crystal  symmetry  method  result
IrAl3  Pm-3n  PBEsol  logarithmic average phonon frequency ω_log 19.6 meV; λ⟨ω²⟩ 140 meV²
Li2CdTl  Fm-3m  PBEsol  logarithmic average phonon frequency ω_log 8.7 meV; London magnetic penetration depth of the defect-free crystal 32 nm; ξ_clean 989 nm; superconducting gap anisotropy on the Fermi surface 22 %; λ⟨ω²⟩ 162 meV²
ZrNbAs  I4/mmm  PBEsol  logarithmic average phonon frequency ω_log 15.2 meV; London magnetic penetration depth of the defect-free crystal 60 nm; ξ_clean 197 nm; superconducting gap anisotropy on the Fermi surface 98 %; λ⟨ω²⟩ 190 meV²
KSrPd2H4  P4/mmm  PBEsol  logarithmic average phonon frequency ω_log 51.0 meV; λ⟨ω²⟩ 2272 meV²
ScTiAl6  Fm-3m  PBEsol  logarithmic average phonon frequency ω_log 27.1 meV; λ⟨ω²⟩ 224 meV²
perovskite CaPdH3  -  r²SCAN  logarithmic average phonon frequency ω_log 71.7 meV; λep⟨(ħω)²⟩ with the r²SCAN functional 2606 meV²
LaGeSi  I41md  PBEsol  logarithmic average phonon frequency ω_log 13.4 meV; London magnetic penetration depth of the defect-free crystal 51 nm; ξ_clean 121 nm; superconducting gap anisotropy on the Fermi surface 30 %; λ⟨ω²⟩ 282 meV²
AgSeS  Pmn21  PBEsol  logarithmic average phonon frequency ω_log 10.6 meV; London magnetic penetration depth of the defect-free crystal 54 nm; ξ_clean 379 nm; superconducting gap anisotropy on the Fermi surface 63 %; λ⟨ω²⟩ 131 meV²
Au2HfIn  Fm-3m  PBEsol  logarithmic average phonon frequency ω_log 6.8 meV; London magnetic penetration depth of the defect-free crystal 42 nm; ξ_clean 3137 nm; λ⟨ω²⟩ 33 meV²
Zr2Sn  P4/nmm  PBEsol  logarithmic average phonon frequency ω_log 13.3 meV; London magnetic penetration depth of the defect-free crystal 66 nm; ξ_clean 626 nm; λ⟨ω²⟩ 130 meV²
Ca4Al4Si4H3  P3m1  PBEsol  logarithmic average phonon frequency ω_log 11.9 meV; London magnetic penetration depth of the defect-free crystal 144 nm; ξ_clean 558 nm; λ⟨ω²⟩ 215 meV²
PdSb5  P-3m1  PBEsol  logarithmic average phonon frequency ω_log 8.2 meV; London magnetic penetration depth of the defect-free crystal 36 nm; ξ_clean 126 nm; superconducting gap anisotropy on the Fermi surface 31 %; λ⟨ω²⟩ 99 meV²
ScNb2Ru3  P-3m1  PBEsol  logarithmic average phonon frequency ω_log 16.6 meV; London magnetic penetration depth of the defect-free crystal 62 nm; ξ_clean 175 nm; superconducting gap anisotropy on the Fermi surface 100 %; λ⟨ω²⟩ 180 meV²
CaYPd2  Fm-3m  PBEsol  logarithmic average phonon frequency ω_log 10.0 meV; λ⟨ω²⟩ 37 meV²
LiPtBi  F-43m  PBEsol  logarithmic average phonon frequency ω_log 7.1 meV; London magnetic penetration depth of the defect-free crystal 40 nm; ξ_clean 564 nm; superconducting gap anisotropy on the Fermi surface 16 %; λ⟨ω²⟩ 108 meV²
LaThSb2  R-3m  PBEsol  logarithmic average phonon frequency ω_log 11.6 meV; λ⟨ω²⟩ 39 meV²